Simulation summary

magnesium beryllium hydride (MgBe<sub>2</sub>H<sub>6</sub>) (C222)
functional: DFT (PBEsol)
remark: doubtful
hole eff. mass (directional harmonic avg.): 1.362 m₀

zincblende MgSe
functional: DFT (PBEsol)
remark: without LO-TO splitting
highest optical phonon frequency at Γ: 271 cm^-1

rubidium tin sulfide (Rb<sub>4</sub>SnS<sub>4</sub>) (P-43m), on the lattice of Cs4SnS4
functional: DFT (PBEsol)
Voigt–Reuss–Hill shear modulus: 2.36 GPa
VRH Young's modulus: 6.26 GPa
elastic constant C<sub>11</sub>: 10.41 GPa
elastic constant C<sub>12</sub>: 3.64 GPa
elastic constant C<sub>44</sub>: 1.85 GPa

intermetallic Fe<sub>2</sub>CoNi (P4mm), +4.5% uniaxial strain along [110]
functional: DFT (PBEsol)
cell length a: 2.953 angstrom
c-axis lattice parameter: 15.44 angstrom
crystallographic density D<sub>x</sub>: 8.488 g/cm^3
avg. NN distance r<sub>NN</sub>: 2.413 angstrom
shortest Fe–neighbor distance in the first coordination shell: 2.400 angstrom
longest Fe–X distance (X = first-shell neighbor): 2.953 angstrom